[PBEsol+DMFT at 600 K, paramagnetic] Ruddlesden-Popper bilayer calcium ruthenate: DMFT mass enhancement = 3.51, γ_DMFT per f.u. = 116.2 mJ/(mol K²), maximum instantaneous local moment along a single axis (DMFT) = 1.96 Bohr magnetons, largest long-lived local moment along one axis in paramagnetic DMFT = 1.46 Bohr magnetons, paramagnetic DFT+DMFT gap = 0.0 eV